{"formula": "Hf₄MoAu₃", "sg": "P4/mmm, #123", "xc": "r2SCAN meta-GGA", "electrons per atom (filled shells, Hf 5d)": 3.0, "band centre from the Fermi level (filled shells, Hf 5d) [eV]": -2.38, "electrons per atom (filled shells, Mo 4d)": 5.5, "band centre from the Fermi level (filled shells, Mo 4d) [eV]": -1.65, "electrons per atom (filled shells, Au 5d)": 9.5, "band centre from the Fermi level (filled shells, Au 5d) [eV]": -5.44}
{"formula": "RbCu₃Se₂", "sg": "P-3m1, #164", "xc": "r2SCAN+rVV10", "electrons per atom (filled shells, Rb 4p)": 6.0, "band centre from the valence band top (filled shells, Rb 4p) [eV]": -11.12, "electrons per atom (filled shells, Cu 3d)": 9.8, "band centre from the valence band top (filled shells, Cu 3d) [eV]": -2.19, "electrons per atom (filled shells, Se 4p)": 4.9, "band centre from the valence band top (filled shells, Se 4p) [eV]": -3.18}
{"formula": "RbNaSrCl₄", "sg": "P2₁/m, #11", "xc": "r2SCAN+rVV10", "electrons per atom (filled shells, Rb 4p)": 6.0, "band centre from the valence band top (filled shells, Rb 4p) [eV]": -8.62, "electrons per atom (filled shells, Cl 3p)": 5.8, "band centre from the valence band top (filled shells, Cl 3p) [eV]": -0.96}
{"formula": "TlPdTeO₆", "sg": "P-31c, #163", "xc": "r2SCAN meta-GGA", "electrons per atom (filled shells, Tl 6s)": 1.1, "band centre from the Fermi level (filled shells, Tl 6s) [eV]": -5.29, "electrons per atom (filled shells, Tl 6p)": 0.7, "band centre from the Fermi level (filled shells, Tl 6p) [eV]": -5.18, "electrons per atom (filled shells, Pd 4d)": 8.0, "band centre from the Fermi level (filled shells, Pd 4d) [eV]": -4.69}
{"formula": "MgScHfS4", "sg": "Imma", "xc": "r2SCAN meta-GGA", "electrons per atom (filled shells, Sc 3d)": 1.7, "electrons per atom (filled shells, Hf 5d)": 2.7, "electrons per atom (filled shells, S 3p)": 4.9, "band centre from the Fermi level (filled shells, S 3p) [eV]": -4.72}
{"formula": "Cu₄W₃MoO₁₆", "sg": "P1, #1", "xc": "r2SCAN+U", "electrons per atom (filled shells, O 2p)": 4.9, "band centre from the valence band top (filled shells, O 2p) [eV]": -2.88}
{"formula": "Nb₄NiInC₂", "sg": "P-6m2, #187", "xc": "r2SCAN meta-GGA", "electrons per atom (filled shells, Nb 4d)": 4.1, "band centre from the Fermi level (filled shells, Nb 4d) [eV]": -3.14, "electrons per atom (filled shells, Ni 3d)": 8.8, "band centre from the Fermi level (filled shells, Ni 3d) [eV]": -2.05, "electrons per atom (filled shells, In 5s)": 1.0, "band centre from the Fermi level (filled shells, In 5s) [eV]": -6.00}
{"formula": "Ti₃NbN", "sg": "Pm-3m, #221", "xc": "r2SCAN meta-GGA", "electrons per atom (filled shells, Ti 3d)": 2.7, "band centre from the Fermi level (filled shells, Ti 3d) [eV]": -1.73, "electrons per atom (filled shells, Nb 4d)": 4.4, "band centre from the Fermi level (filled shells, Nb 4d) [eV]": -1.37, "electrons per atom (filled shells, N 2p)": 4.2, "band centre from the Fermi level (filled shells, N 2p) [eV]": -5.05}
{"formula": "Zn₄OF₆", "sg": "P6₃mc, #186", "xc": "r2SCAN meta-GGA", "electrons per atom (filled shells, Zn 3d)": 9.9, "band centre from the valence band top (filled shells, Zn 3d) [eV]": -4.00, "electrons per atom (filled shells, O 2p)": 5.3, "band centre from the valence band top (filled shells, O 2p) [eV]": -2.02, "electrons per atom (filled shells, F 2p)": 5.8, "band centre from the valence band top (filled shells, F 2p) [eV]": -3.52}
{"formula": "C₈H₁₁N₄NaO₈", "sg": "P-1, #2", "xc": "r2SCAN+rVV10", "electrons per atom (filled shells, C 2p)": 2.1, "band centre from the valence band top (filled shells, C 2p) [eV]": -6.40, "electrons per atom (filled shells, O 2p)": 4.8, "band centre from the valence band top (filled shells, O 2p) [eV]": -3.83, "electrons per atom (filled shells, N 2p)": 3.7, "band centre from the valence band top (filled shells, N 2p) [eV]": -6.30}
{"formula": "K₃Ba₂UTe₆", "sg": "C2/m, #12", "xc": "r2SCAN+rVV10", "electrons per atom (filled shells, K 3p)": 6.0, "band centre from the valence band top (filled shells, K 3p) [eV]": -13.42, "electrons per atom (filled shells, Ba 5p)": 6.0, "band centre from the valence band top (filled shells, Ba 5p) [eV]": -12.52, "electrons per atom (filled shells, U 6d)": 2.6, "electrons per atom (filled shells, U 5f)": 2.9}
{"formula": "V₂MoMn₃", "sg": "P4/mmm, #123", "xc": "r2SCAN meta-GGA", "electrons per atom (filled shells, V 3d)": 3.9, "band centre from the Fermi level (filled shells, V 3d) [eV]": -1.98, "electrons per atom (filled shells, Mo 4d)": 5.4, "band centre from the Fermi level (filled shells, Mo 4d) [eV]": -2.54, "electrons per atom (filled shells, Mn 3d)": 5.8, "band centre from the Fermi level (filled shells, Mn 3d) [eV]": -2.47}
{"formula": "La₂Cu₃Zn₆", "sg": "P-62m, #189", "xc": "r2SCAN meta-GGA", "electrons per atom (filled shells, La 5d)": 2.7, "band centre from the Fermi level (filled shells, La 5d) [eV]": -2.18, "electrons per atom (filled shells, La 4f)": 0.2, "band centre from the Fermi level (filled shells, La 4f) [eV]": -1.58, "electrons per atom (filled shells, Cu 3d)": 9.8, "band centre from the Fermi level (filled shells, Cu 3d) [eV]": -3.24}
{"formula": "Y₂WCoSi₂C", "sg": "Cm, #8", "xc": "r2SCAN meta-GGA", "electrons per atom (filled shells, Y 4d)": 2.1, "electrons per atom (filled shells, W 5d)": 5.1, "band centre from the Fermi level (filled shells, W 5d) [eV]": -3.00, "electrons per atom (filled shells, Co 3d)": 7.9, "band centre from the Fermi level (filled shells, Co 3d) [eV]": -2.14, "electrons per atom (filled shells, Si 3p)": 3.0}
{"formula": "Ca₂YScSe₄", "sg": "P2/m, #10", "xc": "r2SCAN meta-GGA", "electrons per atom (filled shells, Y 4d)": 2.2, "electrons per atom (filled shells, Sc 3d)": 1.9, "band centre from the Fermi level (filled shells, Sc 3d) [eV]": -2.97, "electrons per atom (filled shells, Se 4p)": 5.0, "band centre from the Fermi level (filled shells, Se 4p) [eV]": -4.81}
{"formula": "KBa₄Ti₅O₁₄F", "sg": "P4/mmm, #123", "xc": "r2SCAN meta-GGA", "electrons per atom (filled shells, O 2p)": 5.1, "band centre from the valence band top (filled shells, O 2p) [eV]": -2.57, "electrons per atom (filled shells, F 2p)": 5.7, "band centre from the valence band top (filled shells, F 2p) [eV]": -4.78}